Computed values

Within r2SCAN-D4//ωB97X-D3(BJ), gaseous MoF(NH2)⁻ (quartet, anion of: amidofluoromolybdenum) (remark: a ground state's spin is unsure) is found to have an E_el(S = 5/2) − E_el(S = 3/2) of -0.07 eV.
Within B2GP-PLYP-D3(BJ)//ωB97X-D3(BJ), gaseous OsS⁻ (quartet, anion of: osmium monosulfide) is found to have an E_el(S = 5/2) − E_el(S = 3/2) of 0.46 eV.
Within r2SCAN-D4//ωB97X-D3(BJ), gaseous CoO2 (name: cobalt dioxide) (remark: a ground state's spin is unsure) is found to have an E_el(S = 5/2) − E_el(S = 3/2) of 0.32 eV.
Within ωB97M-V//ωB97X-D3(BJ), gaseous W(PF3)2⁺ (quartet, cation of: bis(trifluorophosphine)tungsten) (remark: a ground state's spin is unsure) is found to have an E_el(S = 5/2) − E_el(S = 3/2) of 0.07 eV.
gaseous Fe(C4H6)⁻ (quartet, anion of: (butadiene)iron) was studied in r2SCAN-D4//ωB97X-D3(BJ) (remark: a ground state's spin is unsure), where its E_el(S = 5/2) − E_el(S = 3/2) equals 0.17 eV.
Within B2GP-PLYP-D3(BJ)//ωB97X-D3(BJ), gaseous RuS⁻ (quartet, anion of: ruthenium monosulfide) (remark: spin-contaminated) is found to have an E_el(S = 5/2) − E_el(S = 3/2) of 0.41 eV.
gaseous CoOF⁺ (quartet, cation of: fluorooxocobalt) was studied in B2GP-PLYP-D3(BJ)//ωB97X-D3(BJ) (remark: a ground state's spin is unsure), where its E_el(S = 5/2) − E_el(S = 3/2) equals 0.12 eV.
Within ωB97M-V//ωB97X-D3(BJ), gaseous ReH3⁺ (quartet, cation of: rhenium trihydride) is found to have an E_el(S = 5/2) − E_el(S = 3/2) of 0.24 eV.
Within r2SCAN-D4//ωB97X-D3(BJ), gaseous VBr⁻ (quartet, anion of: vanadium monobromide) (remark: a ground state's spin is unsure) is found to have an E_el(S = 5/2) − E_el(S = 3/2) of -0.15 eV.
Within B2GP-PLYP-D3(BJ)//ωB97X-D3(BJ), gaseous OsF (name: osmium monofluoride) is found to have an E_el(S = 5/2) − E_el(S = 3/2) of 0.17 eV.
Within B2GP-PLYP-D3(BJ)//ωB97X-D3(BJ), gaseous Mo(NCMe)2⁻ (quartet, anion of: bis(acetonitrile)molybdenum) is found to have an E_el(S = 5/2) − E_el(S = 3/2) of 0.30 eV.
Within ωB97M-V//ωB97X-D3(BJ), gaseous Mo(CO)⁻ (quartet, anion of: carbonylmolybdenum) (remark: a ground state's spin is unsure; spin-contaminated) is found to have an E_el(S = 5/2) − E_el(S = 3/2) of 0.31 eV and an electronic spin-state splitting E_doublet − E_quartet of 0.34 eV.